Simulation summary

Compound  System  Theory  Remark  Binding energy (positive if bound) relative to interstitial F 5.2 Å into the amorphous Al2O3 (Fermi level at the VBM of β-Ga2O3) [eV]  Binding energy (positive if bound) relative to interstitial F 5.2 Å into the amorphous Al2O3 (Fermi level at mid-gap of β-Ga2O3) [eV]
an O vacancy with added F near the interface of amorphous Al2O3 on β-Ga2O3(-201)  1.1 Å into the amorphous Al2O3 from interface 1  DFT-HSE06  one site in one model; a lower structure may be missing; not checked against measurements  -1.94  3.77